amorphous In-Ga-Zn-O (In:Ga:Zn = 1:3:2), O atom (bonded to 2 In and 1 Ga; 3.79 Å from the defect) at interstitial H (charge -1; as a hydroxyl; nearest metals Ga at 2.4 Å, Ga at 2.4 Å, In at 2.6 Å, In at 2.6 Å and Ga at 3.0 Å) by HSE06 on r²SCAN geometries (remark: such values missed their lab check; a learned potential made the glass; it may ionize in a larger cell; metals trap two of the electrons, and in HSE06 such forms are almost never as stable as charge +1) -> ¹⁷O quadrupolar coupling constant C_Q 4.57 MHz
amorphous In-Ga-Zn oxide (In:Ga:Zn = 3:1:2), O atom (bonded to 2 Ga and 1 Zn; 2.79 Å from the defect) at interstitial H (charge +1; as a hydroxyl; nearest metals Zn at 2.2 Å, Ga at 2.5 Å, Ga at 2.8 Å, Zn at 2.8 Å and In at 3.0 Å) by LAK on r²SCAN geometries (remark: such values missed their lab check; a learned potential made the glass) -> ¹⁷O quadrupolar coupling constant C_Q 3.84 MHz
clean Si0.5Ge0.5(001)-2×1, strained to the lattice of Si (−2.0%), reaction SiH2Cl2(g) → SiHCl2* + H* (dissociative adsorption; SiHCl2 goes to the Si atom and H to the Ge atom) at the two atoms of one dimer (bare Si and bare Ge), 2.36 nm² cell by r²SCAN+rVV10 (remark: one random arrangement of the alloy) -> ZPE correction to the activation barrier, relative to the adsorbed state -0.04 eV, zero-point vibrational contribution to the energy of the activated complex, relative to the separated reactants -0.03 eV, change in zero-point energy on adsorption, before reaction 0.01 eV, change in zero-point energy from the separated reactants to the product 0.01 eV
aqueous [Fe(NH3)(H2O)5]²⁺, octahedral, quintet by ωB97M-V/SMD//B3LYP-D4 with no outer waters -> E$_{HOMO}$ -8.852 eV, LUMO energy (may be a diffuse state) 0.347 eV, continuum solvation energy -866.8 kJ/mol, electric dipole moment μ (centre-of-mass origin) 2.15 D
gaseous VBr4, name: vanadium tetrabromide by ωB97M-V without VV10//ωB97X-D3(BJ) -> net dipole moment 0.00 D
electron-induced loss of a singly charged chlorine cation from gas-phase GaOCl leaving neutral GaO and 2 free electrons by ωB97M-V//ωB97X-D3(BJ) (remark: not checked against measurements) -> E$_{th}$ (thermochemical, 0 K) 16.60 eV
electron-induced loss of a singly charged fluorine cation from gas-phase VOF leaving neutral VO and 2 free electrons by ωB97M-V//ωB97X-D3(BJ) (remark: not checked against measurements) -> E$_{th}$ (thermochemical, 0 K) 23.21 eV
a-SiO$_2$ slab with 4.1 surface OH per nm², full inhibitor layer of phenol (bound by phenol + OH* → C6H5O* + H2O), 1.45 nm² cell, 4.1 molecules per nm² by ωB97M-V//r²SCAN+rVV10 (remark: r2SCAN+rVV10 missed its lab check on layers' densities and losses; one patch of a glass that a learned potential made; the slab has a lower form; this layer may not form) -> average ΔE of reaction per molecule -0.21 eV, reaction energy for reinstating the most weakly bound molecule in the layer 0.05 eV